| formula | case | method | remark | impurity segregation energy from substitutional solution in bulk silicon, energetically most favourable site (negative if bound) [eV] |
|---|---|---|---|---|
| Au substituting for Si at the Σ7 (321)[-111] symmetric tilt grain boundary in diamond-cubic Si | charge 0, one solute atom per 1.66 nm² | DD-PBE0 | not checked against measurements | -1.02 |